Calculations on monoclinic HfO2 (shear strain of +1.5% between the [010] and [001] directions) with DD-RSH-CAM yield a theoretical band gap of 6.72 eV. In the lab, unstrained HfO2 (monoclinic, P21/c) shows a band gap of 5.8 eV.
With MN15-L, we obtain for Sn5Si3 in P-4m2 a theoretical band gap of 0.00 eV.
Calculations on trigonal Cd-Hf-Rh compound Cd3HfRh8 in No. 156 (constrained to the Mg3HfRh8 lattice) with HSE06 yield a theoretical band gap of 0.00 eV.
Calculations on β-PbO2 in P42/mnm (+1% biaxial strain in the (110) plane) with HSE12s yield a theoretical band gap of 0.00 eV. In experiments on unstrained PbO2 (β, P42/mnm), the optical gap is 1.7 eV.
With TM, we obtain for rhombohedral scandium indium sulfide (ScIn3S6) in No. 155 (R32-ordered, unlike-pair fraction 50%) a theoretical band gap of 1.49 eV.
Calculations on tetragonal Ti-Co compound TiCo in No. 123 (constrained to the TiIr lattice) with HSE06 (remark: doubtful) yield a theoretical band gap of 0.00 eV. Experimentally, unstrained TiCo (Pm-3m) has a band gap of 0 eV (a metal, no gap).
With optB88-vdW, we obtain for matlockite-type BaFCl in P4/nmm a theoretical band gap of 5.84 eV.
Calculations on SrAuO2 in C2/m (-0.5% uniaxial strain along [010]) with PBEsol yield a theoretical band gap of 1.39 eV.
Calculations on ZrW2O8 in P-3m1 with HSE06+D3 yield a theoretical band gap of 5.04 eV. In experiments on ZrW2O8 (P213), the band gap is 4.0 eV (powder).
With r2SCAN, we obtain for monoclinic HfTi2PdNi3P4 in No. 6 ((001) in-plane biaxial strain of -1%) a theoretical band gap of 0.00 eV.
With WC, we obtain for GeS2 in I-42d (+3% uniaxial strain along [001], other dimensions held) a theoretical band gap of 2.59 eV. In experiments on unstrained GeS2 (phase not stated), the band gap is 3.4 eV.
Calculations on monoclinic C14H24Pb2 in No. 12 with HSE06+D3 yield a theoretical band gap of 5.48 eV.
With PBEsol, we obtain for trigonal Ru-Mo-Ni compound RuMo4Ni in No. 156 (pressurized to 2.5 GPa) a theoretical band gap of 0.00 eV.
Calculations on CuInBr4 in C2/m with GLLB-SC yield a theoretical band gap of 2.17 eV.
With PBEsol, we obtain for chalcopyrite CuAlTe2 (uniaxial strain ∥ [100]: -1.6%) a theoretical band gap of 1.17 eV. Experiment gives unstrained CuAlTe2 (I-42d) a band gap of 2.06 eV (approximate).
With HSE06, we obtain for orthorhombic Sr2GeO4 in No. 70 (uniaxial strain ∥ [100]: +1.6%) a theoretical band gap of 5.17 eV.
Calculations on trigonal zirconium nickel gallium antimonide (Zr2Ni4GaSb) in No. 164 with TASK yield a theoretical band gap of 0.00 eV.
Calculations on monoclinic K4CuAgSbBi in No. 8 (uniaxial strain ∥ [001]: +1.5%) with evGW@r2SCAN yield a theoretical band gap of 1.95 eV.
Calculations on tetragonal copper gold aluminum selenide (CuAuAl2Se4) in No. 82 (pressurized to 2 GPa) with evGW0@r2SCAN yield a theoretical band gap of 1.73 eV.
With r2SCAN, we obtain for tetragonal magnesium silicide (MgSi2) in No. 136 a theoretical band gap of 0.00 eV.
Calculations on rhombohedral CrAs2Se6 in No. 146 with HSE06 yield a theoretical band gap of 0.00 eV.
With TASK, we obtain for cubic Mg-Zr-Ir-Co compound MgZrIrCo in No. 215 a theoretical band gap of 0.00 eV.
Calculations on orthorhombic SnPSe in No. 52 ((001) in-plane biaxial strain of -2%) with HSE06 yield a theoretical band gap of 2.10 eV.
With SCAN0, we obtain for monoclinic Hf2TiSiO8 in No. 10 (pressurized to 6 GPa) a theoretical band gap of 4.89 eV.
With optPBE-vdW, we obtain for orthorhombic zirconium titanium palladium silicide (Zr2TiPd2Si3) in No. 36 a theoretical band gap of 0.00 eV.
Calculations on V2RhCo in P4/mmm with r2SCAN yield a theoretical band gap of 0.00 eV.
With PBEsol0, we obtain for cubic lithium magnesium germanide (Li2MgGe) in No. 216 a theoretical band gap of 1.07 eV.
Calculations on monoclinic thallium potassium indium oxide (TlKIn2O2) in No. 8 with MS-PBEl yield a theoretical band gap of 0.00 eV.
Calculations on Cs2CuTe2 in C2/m with vdW-DF yield a theoretical band gap of 0.00 eV.
Calculations on trigonal lead iron chloride (PbFe2Cl6) in No. 162 (constrained to the PbMn2Cl6 lattice) with TASK yield a theoretical band gap of 0.00 eV.
Calculations on rhombohedral Na2ZrSeO6 in No. 148 with PBEsol yield a theoretical band gap of 1.75 eV.
Calculations on rhombohedral Ag-Pd-Sn compound AgPd2Sn4 in No. 166 (constrained to the AgCu2Sn4 lattice) with HSE06 yield a theoretical band gap of 0.00 eV.